rutile GeO2 (P42/mnm) with F on 3.12% of the O sites (2.2×10²¹ cm⁻³), periodic array of neutral dopants, at the undoped r2SCAN lattice
functional: DFT-r2SCAN
remark: the same calculation in HSE06 missed its lab check
optical effective mass change with SOC relative to the value without SOC (undoped host, rigid bands, equal electron count): 0.0 %

ZnO (P63mc) with H on 1.39% of the O sites (5.9×10²⁰ cm⁻³), periodic array of neutral dopants, at the undoped r2SCAN lattice
functional: DFT-r2SCAN
remark: the same calculation in HSE06 missed its lab check
optical effective mass change with SOC relative to the value without SOC (undoped host, rigid bands, equal electron count): 0.0 %

CdTe (F-43m) with As on 3.12% of the Te sites (4.5×10²⁰ cm⁻³), periodic array of neutral dopants, at the undoped r2SCAN+rVV10 lattice
functional: DFT-r2SCAN
remark: the same calculation in HSE06 missed its lab check
effect of spin-orbit interaction on the optical effective mass m*_opt (pure host, rigid bands, equal hole count): 8 %

orthorhombic MgZnO2 (Pmc2₁) doped with Cl at 1.56% of the O sites, i.e. 6.6×10²⁰ Cl per cm³, ordered alloy, periodic array of neutral dopants, site beside 2 Mg and 2 Zn, at the undoped r2SCAN lattice, site symmetry m
functional: DFT-r2SCAN
remark: the same calculation in HSE06 missed its lab check; another form is close in energy, and other methods may prefer it
optical effective mass change with SOC relative to the value without SOC (undoped host, rigid bands, equal electron count): 0.0 %

substitutionally Cl-doped MgZnO2 (Pmc21, 3.12% of O sites, 1.3×10²¹ cm⁻³), ordered alloy, periodic array of neutral dopants, site beside 2 Mg and 2 Zn, at the undoped r2SCAN lattice, site symmetry m
functional: DFT-r2SCAN
remark: the same calculation in HSE06 missed its lab check; another form is close in energy, and other methods may prefer it
optical effective mass change with SOC relative to the value without SOC (undoped host, rigid bands, equal electron count): 0.0 %

Mo-site-doped 2H-MoSe2 (P63/mmc) with an atomic ratio Hf/(Mo + Hf) of 4.17% (6.7×10²⁰ cm⁻³), bulk layered solid, periodic dopant array in the neutral charge state, lattice constrained to that of the undoped solid (r2SCAN+rVV10)
functional: r²SCAN on r²SCAN+rVV10 geometries
remark: the same calculation in HSE06 missed its lab check
effect of spin-orbit interaction on the optical effective mass m*_opt (pure host, rigid bands, equal hole count): 1 %

GaSb (F-43m) with Mg on 3.12% of the Ga sites (5.5×10²⁰ cm⁻³), periodic array of neutral dopants, at the undoped r2SCAN+rVV10 lattice
functional: DFT-r2SCAN
remark: the same calculation in HSE06 missed its lab check
effect of spin-orbit interaction on the optical effective mass m*_opt (pure host, rigid bands, equal hole count): 27 %

AlSb (F-43m) with Te on 3.12% of the Sb sites (5.4×10²⁰ cm⁻³), periodic array of neutral dopants, at the undoped r2SCAN+rVV10 lattice
functional: DFT-r2SCAN
remark: the same calculation in HSE06 missed its lab check
optical effective mass change with SOC relative to the value without SOC (undoped host, rigid bands, equal electron count): 1 %

S-site-doped 2H-WS2 (P63/mmc) with an atomic ratio Sb/(S + Sb) of 2.08% (7.7×10²⁰ cm⁻³), bulk layered solid, periodic dopant array in the neutral charge state, lattice constrained to that of the undoped solid (r2SCAN+rVV10)
functional: r²SCAN on r²SCAN+rVV10 geometries
remark: the same calculation in HSE06 missed its lab check
effect of spin-orbit interaction on the optical effective mass m*_opt (pure host, rigid bands, equal hole count): 0.0 %

cubic ZnS (F-43m) with Br on 3.12% of the S sites (8.0×10²⁰ cm⁻³), periodic array of neutral dopants, at the undoped r2SCAN lattice
functional: DFT-r2SCAN
remark: the same calculation in HSE06 missed its lab check
optical effective mass change with SOC relative to the value without SOC (undoped host, rigid bands, equal electron count): 0.0 %

Zn2SnO4 (P4122):H_O 3.12%, 1.5×10²¹ cm⁻³, periodic array of neutral dopants, site beside 3 Zn and 1 Sn, at the undoped r2SCAN lattice, site symmetry 1
functional: DFT-r2SCAN
remark: the same calculation in HSE06 missed its lab check
optical effective mass change with SOC relative to the value without SOC (undoped host, rigid bands, equal electron count): 0.0 %

F-43m BP containing 6.7×10²⁰ cm⁻³ of Ge_P defects (1.56% of P sites), regularly spaced neutral dopants, constrained to the pristine r2SCAN cell
functional: DFT-r2SCAN
remark: the same calculation in HSE06 missed its lab check
effect of spin-orbit interaction on the optical effective mass m*_opt (pure host, rigid bands, equal hole count): 2 %